Simulation summary

In the lab, CuInSe2 (I-42d) shows a band gap of 0.98 eV (chalcopyrite).
Task: estimate the G0W0@HSE06 result for chalcopyrite copper indium selenide (structure from HSE06 relaxation).
Answer: calculated direct band gap 1.10 eV